With PBE0-D3(BJ) on r2SCAN+rVV10 geometries, we obtain for the reaction Si-O + HF → Si-F + H-O of one molecule with one Si-O bond in porous low-k organosilicate glass (SiCOH) with two methyl groups per three Si atoms (simulated as Si27C18O45H54) (single site chosen for low product energy, bond length: 1.63 Å, attacked Si coordination: 3 O + 1 C, leaving O coordination: 2 Si, bond angle at that O: 138°) (remark: not checked against measurements; the glass is a bond-switching model) an insertion energy of the intact molecule from the gas phase to a site beside the bond in the empty glass of -0.33 eV.

Calculations on Na on Ti's site in amorphous Ti42C17N41 (mean over sites) with r2SCAN meta-GGA (remark: not checked against measurements; a learned potential made the glass) yield a formation energy of the substitutional atom, bulk Na and Ti references of 3.68 eV.

With harmonic transition-state theory on RPBE//rev-vdW-DF2, we obtain for the reaction SiClI* → SiCl* + I* on Si-terminated tetragonal WSi2(112) (remark: the saddle is mainly another motion than the bond's breaking) a base-10 logarithm of the forward reaction rate constant in s⁻¹ at 200 °C of 11.5, a base-10 logarithm of the forward reaction rate constant in s⁻¹ at 300 °C of 11.6, a base-10 logarithm of the forward reaction rate constant in s⁻¹ at 400 °C of 11.7 and a log10 of the reverse reaction rate per site in s⁻¹ at unit coverages and 300 °C of 8.0.

Calculations on the gas-phase dissociative electron attachment e⁻ + HfHCl → HfH + Cl⁻ with B2GP-PLYP-D3(BJ)//ωB97X-D3(BJ) (remark: not checked against measurements) yield an Eth (thermochemical, 0 K) of 1.70 eV.

With RPBE ΔSCF on r2SCAN+rVV10 geometries, we obtain for a Cl atom (bonded to W) of intact adsorbed WCl5 on uncovered (0001) face of ruthenium (surface coverage 0.99 nm⁻²) (remark: not checked against measurements; at best metastable, as a reacted form is lower; a charge-transfer final state, so the main line may lie higher) a Cl 2p3/2 binding energy shift relative to Cl bonded to H in gas-phase HCl (work function of the adsorbate-free surface added) of -4.84 eV.

Calculations on gaseous MeCHO (name: acetaldehyde) with r2SCAN-D4//ωB97X-D3(BJ) (remark: this method's mean absolute error is over its lab check's limit) yield an ionisation energy (vertical) of 9.96 eV.

Calculations on an In atom (bonded to 5 O; 3.43 Å from the defect) at an O vacancy (charge 0; the missing O was bonded to 2 In and 1 Ga; nearest metals In at 1.7 Å, In at 1.8 Å, Ga at 2.2 Å, Ga at 2.9 Å and In at 3.4 Å) in amorphous InGaZnO4 of low density (5.24 g/cm³) with r2SCAN meta-GGA (remark: such values missed their lab check, which had only other elements; a learned potential made the glass) yield an indium-115 quadrupolar coupling C_Q of -377 MHz and a quadrupolar asymmetry parameter ηQ of 0.27.

With r2SCAN meta-GGA, we obtain for Fe on Si's site in α-Si3N4 (P31c) (on the 6c site with 4 N neighbours at a mean 1.74 Å) a Bader charge of the Fe atom in charge state +2 of 1.58 e, a Bader charge of the Fe atom in charge state 0 of 1.62 e, a Bader charge of the Fe atom in charge state -1 of 1.60 e and a Bader charge of the Fe atom in charge state -2 of 1.26 e.

Calculations on the reaction O-H* + RuO4 → O-RuO3(OH)* at a full inhibitor layer of CF3COOH (bound by CF3COOH + OH* → C2O2F3* + H2O; 3.4 per nm²) on a-SiO2 slab with 4.1 surface OH per nm² (1.45 nm² slab cell, gas phase at 10 Pa) with transition-state theory on rev-vdW-DF2//r2SCAN+rVV10 (remark: not checked against measurements; one patch of a glass that a learned potential made; the product can fall back, so it assumes a further step that takes 1 s; the slab has a lower form; with estimated vibrations) yield a log10(r_net / s⁻¹) per site at 150 °C, competing reactions neglected of -31.1, a log10(r_net / s⁻¹) per site at 250 °C, competing reactions neglected of -27.5 and a log10(r_net / s⁻¹) per site at 350 °C, competing reactions neglected of -25.0.

Calculations on the C primary knock-on atom (PKA) in cubic silicon carbide (SiC) (F-43m) (22.6 eV PKA bonded to 4 Si, 184-atom supercell, 0 K, recoil along [1 0.08 0.09], 55° from the direction to a bonded neighbor, impact parameter 0.5 Å relative to the C atom 4.3 Å ahead, single trajectory) with r2SCAN molecular dynamics yield a PE at 2.36 fs, referenced to the perfect lattice of 2.26 eV, a PE at 3.55 fs, referenced to the perfect lattice of 4.46 eV, a PE at 4.78 fs, referenced to the perfect lattice of 6.70 eV, a PE at 7.47 fs, referenced to the perfect lattice of 9.96 eV, a PE at 10.56 fs, referenced to the perfect lattice of 10.74 eV and a PE at 16.66 fs, referenced to the perfect lattice of 15.94 eV.

With ωB97M-V/SMD//B3LYP-D4, we obtain for combined attack by HF(aq) and H3O⁺(aq) on the SiON model cluster Si(OSiH3)2(OH)-NHSiH3 with rupture of the Si–N bond (associative mechanism, 3 additional explicit waters, preformed etchant complex at 1 mol/L) (remark: this method missed its lab check; ωB97M-V's Si-N barriers are far below those from measured etch rates) a Gibbs energy of activation at 25 °C taken as the largest increase from the reactants or any preceding minimum of 27.4 kJ mol⁻¹ and a log10 of the pseudo-first-order Eyring rate constant per bond in s⁻¹ at 25 °C and 1 mol/L preassociated etchant of 8.0.

Calculations on In-doped wurtzite Ga0.75Sc0.25N with In on 12.5% of cation sites (zero stress, one Ga30Sc12In6N48 special quasirandom structure (SQS)) with r2SCAN+rVV10 yield an ECN(N) of 3.9 and an average length of bonds to N of 1.999 Å.

Calculations on amorphous Ta36Si14N50 with one Ta atom replaced by Rh (averaged over sites) with r2SCAN meta-GGA (remark: not checked against measurements; a learned potential made the glass; only 1 site gave a value; sites were chosen for an easy hop of the host's atom) yield an Em (hop into adjacent Ta vacancy) of 1.56 eV.

With r2SCAN+rVV10//rev-vdW-DF2, we obtain for Al(CH3)3Cl* on Cu(111) (remark: the same calculation in rev-vdW-DF2 missed its lab check) a reaction energy to form it from solid aluminum and gaseous CH4, HCl and H2 of 0.00 eV.

Calculations on C_O in baddeleyite-type hafnia (on O bonded to 3 Hf at 2.08 Å on average, magnetization 1 μB per cell at charge +5 and 0 μB per cell at charge +4) with r2SCAN meta-GGA (remark: it has rearranged away from the named sites; one charge is never the lowest (negative U); other motions may carry the capture; one vibration describes it poorly; the carrier changes its orbital on the way; from an extrapolated curve; such barriers missed their lab check, and real ones can be far lower) yield a non-radiative electron-capture barrier by Marcus theory, starting from charge state +5 of 0.11 eV.

With RPBE//rev-vdW-DF2, we obtain for the splitting of surface-bound CH3CHCHC into surface-bound CH3CCHC and one hydrogen adatom on the nickel/silicon-terminated (010) face of NiSi (b the shortest axis, c the longest) an activation barrier relative to the adsorbed reactant of 1.40 eV.

In the lab, LaAlO3 (perovskite) shows a band gap of 5.6 eV (d-state bandgap). With r2SCAN+rVV10, we obtain for orthorhombic LAO (LaAlO3) (Imma) (remark: this method missed its lab check; its symmetry isn't settled) a theoretical VBM–CBM gap of 4.19 eV.

With ωB97X-D3(BJ), we obtain for gaseous SiMe3(Me-amd)⁺ (doublet, cation of: (N,N'-dimethylacetamidinato)trimethylsilane) a largest C–Si–N bond angle of 155 degrees and a N–Si–N interatomic angle of 52 degrees.

With ωB97M-V/SMD//B3LYP-D4, we obtain for OH⁻ attack on a Ga(OH)2(H2O)-AsH2 cluster representing GaAs with Ga–As bond rupture in aqueous medium (1 M etchant, +2 explicit H2O, hydrolytic cleavage) (remark: this method missed its lab check; includes the metal's uptake of water; the metal may hold too few waters) a G(reactant complex) − G(separated reactants) at 25 °C of -56.6 kJ mol⁻¹, a Gibbs free energy of the first transition state (Ga-O bond formation and Ga-As bond cleavage) relative to the separated reactants at 25 °C of 32.0 kJ mol⁻¹, a Gibbs energy of the intermediate relative to the separated reactants (with the bond broken and no new group other than water on the metal, 25 °C) of 15.9 kJ/mol, a ΔG(separated reactants → TS2) at 25 °C (H transfer) of 17.9 kJ mol⁻¹ and a ΔG of the product complex vs. separated reactants (25 °C) of -55.4 kJ mol⁻¹.

With ωB97M-V//ωB97X-D3(BJ), we obtain for the gas-phase dissociation In(NEtMe)3⁺ → In(NEtMe)2⁺ + NEtMe (remark: not checked against measurements) a 0 K dissociation energy of 1.61 eV.

With r2SCAN+rVV10, we obtain for initially bare bixbyite Y2O3(111), after adsorbing 4.6 HCl per nm² (1.94 nm² cell) (remark: a rebuilt layer, which a real surface needn't reach; from a provisional projection) a mean ICOHP of the intact O–Y back bonds before modification, for surface O bonded to 1 H of the added atoms of -4.39 eV and a final-state average ICOHP of the unbroken back bonds to Y of surface O atoms having 1 added H neighbours of -2.75 eV.

With PBE0-D3(BJ)//ωB97X-D3(BJ), we obtain for the reactant complex of the gas-phase reaction Al(CH3CH(CH3)O)(CH3)2 + Si(OH)(CH3)(OSiH3)2 → Al(OSi(CH3)(OSiH3)2)(CH3CH(CH3)O)(CH3) + CH4 (singlet; second reactant: a molecular model of a silanol beside a methyl; surface modeled: a low-k organosilicate) (remark: not checked against measurements) an enthalpy relative to the separated reactants at 298 K of -93.2 kJ mol⁻¹.

With ωB97M-V on a saddle from the learned potential OrbMol-v2, we obtain for the gas-phase oxidative addition Ru(cymene) + SiH4 → RuH(cymene)(SiH3) (cymene: p-cymene) (remark: not checked against measurements; DFT didn't confirm this saddle) a relative electronic energy ΔE of the singlet TS (separated reactants as zero) of 41.6 kJ mol⁻¹.

Calculations on AcBbA BcCaB-stacked bilayer Ga2S3 (α-In2Se3 structure) with the tetrahedral sides facing each other (stacking listed bottom to top, anions in uppercase) with optB86b-vdW (remark: not checked against measurements) yield a dipole potential step (upper vacuum relative to lower vacuum) of -11.5 mV, an interlayer shear mode of rigid layers of 15.7 cm-1, an interlayer breathing mode of rigid layers of 29.1 cm-1 and an average electrostatic potential at the top-layer atoms relative to the bottom-layer atoms of -12.2 mV.

Calculations on BF3 adsorbed on monolayer MoS2 (freestanding) (molecular adsorption, coverage 0.72 nm⁻²) with r2SCAN+rVV10 (remark: not checked against measurements) yield an adsorption energy E_ads (negative = exothermic) of -0.26 eV.

Calculations on hydrolysis of the Ge–Si bond in the SiGe cluster model Ge(SiH3)3-SiH3 by H2O in aqueous solution (neat H₂O, direct path not via an adduct, 3 added explicit H₂O) with ωB97M-V/SMD//B3LYP-D4 (remark: this method missed its lab check; the change with temperature is unreliable; ωB97M-V's barriers for Ge and SiGe are far above those from measured etch rates) yield a Gibbs energy of activation at 80 °C taken as the largest increase from the reactants or any preceding minimum of 218.2 kJ mol⁻¹, a base-10 logarithm of the per-bond Eyring rate (s⁻¹) in neat water at 80 °C of -19.4, a Gibbs energy of activation at 160 °C taken as the largest increase from the reactants or any preceding minimum of 228.9 kJ mol⁻¹ and a base-10 logarithm of the per-bond Eyring rate (s⁻¹) in neat water at 160 °C of -14.7.

With rev-vdW-DF2//r2SCAN+rVV10, we obtain for the etch step H(g) → H (on its neighbour Ge), with none of the surface's bonds parted (the first reaction of H• near the Ge-Ge back bond of (*Ge)3GeCl) on Ge(111) covered by 1 ML Cl (one per top Ge atom) (A = 1.25 nm² per surface cell) (remark: r2SCAN+rVV10 missed its lab check on barriers; a lower path may exist; another bond may react more easily; semilocal DFT tends to lower or remove radicals' barriers; the saddle may be that of another motion) a forward activation barrier starting from the adsorbed reactant of 0.10 eV, a relative energy of the transition state, with the separated reactants as zero of 0.04 eV, a transition-state energy relative to the final state, ETS − EFS of 0.57 eV and an overall activation barrier (maximum energy increase from any state to a subsequent one) of 0.10 eV.

With DFT (PBEsol), we obtain for Sb substituting for Si at the coincidence interface of tetragonal WSi2(110) with Ti-terminated TiN(111) (0.71 nm² of interface per solute atom, surface cell ratio 4:9, relative rotation 0.2°, residual TiN strain 1.2% / 0.4%) (remark: the same calculation in r2SCAN missed its lab check; an idealized interface, with no sites tried inside the TiN; the conductor would break within itself first) a Rice-Wang strengthening energy per solute atom (positive = strengthening, negative = embrittling), solute remaining on the WSi2 surface of -2.00 eV.

With r2SCAN + SOC, we obtain for La3B2N4 (Immm) (r2SCAN structure, axes a < b < c) a mean Fermi velocity vF of 5.53 ×10⁵ m/s.

With binary-encounter-Bethe (BEB) theory on Hartree-Fock orbitals with an ωB97M-V threshold, we obtain for gaseous HfF(NH3) (name: amminefluorohafnium) (remark: not checked against measurements; its ionization threshold is unsure; Hartree-Fock's electronic state may differ from DFT's) an electron-impact total ionization cross section (TICS) at 8 eV of 1.38 Å², an electron-impact total ionization cross section (TICS) at 10 eV of 2.85 Å², an electron-impact total ionization cross section (TICS) at 12 eV of 3.98 Å², an electron-impact total ionization cross section (TICS) at 15 eV of 5.15 Å², an electron-impact total ionization cross section (TICS) at 20 eV of 6.72 Å² and an electron-impact total ionization cross section (TICS) at 30 eV of 8.75 Å².

With binary-encounter-Bethe (BEB) theory on Hartree-Fock orbitals with an ωB97M-V threshold, we obtain for gaseous Rh(OMe) (name: methoxorhodium) (remark: not checked against measurements; Hartree-Fock's electronic state may differ from DFT's) an electron-impact total ionization cross section (TICS) at 50 eV of 9.99 Å², an electron-impact total ionization cross section (TICS) at 70 eV of 10.7 Å², an electron-impact total ionization cross section (TICS) at 100 eV of 10.6 Å², an electron-impact total ionization cross section (TICS) at 200 eV of 8.76 Å², an electron-impact total ionization cross section (TICS) at 500 eV of 5.35 Å² and an electron-impact total ionization cross section (TICS) at 1000 eV of 3.29 Å².

Calculations on Rh_Zr in monoclinic zirconium dioxide (μ_tot(q = -1) = 0 μB, μ_tot(q = -2) = 1 μB) with HISS (remark: one charge is never the lowest (negative U); the host also self-traps holes; such values missed their lab check) yield a vertical transition energy for radiative hole capture, initial charge state -2 of 2.99 eV and a Franck-Condon photoionization energy for hole release from charge -1 of 5.89 eV.